DFT results

Within r2SCAN, FrCaH3 in Pm-3m, no. 221 (temperature: 300 K) is found to have a phonon frequency at which cumulative κ_lat reaches 50% of the total of 46 cm-1 and a phonon frequency at which cumulative κ_lat reaches 90% of the total of 163 cm-1.